First-principles data

Q: What does DFT (PBEsol) give for KLaSn2O6 (potassium lanthanum tin oxide) (P4/mmm, #123) (+6.75% shear, axes [110] and [001])?
A: The energy relative to the unstrained cell is 14.73 meV/atom and the shear stress is 5.314 GPa.